Calculated properties

TiTaGeSi₃ in C2, #5, -2.4% (100) biaxial strain
functional: DFT-PBE
electronic DOS in a window of about ±0.2 eV centered on the Fermi energy: 0.263 states/eV per atom
energy difference ΔE with respect to the unstrained lattice: 20.42 meV atom⁻¹
mean biaxial stress (tension positive): -9.471 GPa